Simulation summary

Formula; System; Theory; Remark; Result
clean (001)-oriented C54 TiSi2 surface; "B atom (in B2H6; bonded to 4 H, and to Ti of the surface) of reacted B2H6 (rearranged), surface coverage 0.64 nm⁻²"; r2SCAN+rVV10; "the thin slab distorts; the surface is metastable, as it has a lower form; other products may be lower"; "shortest B–H bond 1.19 Å; largest bonded B–H distance 1.32 Å; B–Ti bond length to the surface 2.49 Å; height above the topmost non-hydrogen atom of the adsorbate-free surface 2.5 Å"
clean (100) surface of silicon with p(2×2) ordering of buckled dimers; "B atom (in B2H6; bonded to 3 H, and to Si of the surface) of reacted B2H6 (rearranged), surface coverage 0.85 nm⁻²"; r2SCAN+rVV10; other products may be lower; "shortest B–H bond 1.19 Å; largest bonded B–H distance 1.34 Å; B–Si bond length to the surface 2.03 Å; height above the topmost non-hydrogen atom of the adsorbate-free surface 1.8 Å"